{"formula": "ordered Si2.5Ge0.5N4", "sg": "I-4, no. 82", "xc": "GGA-PBEsol", "energy of mixing from Ge3N4 and Si3N4 in the I-43d structure [meV/atom]": 3.392}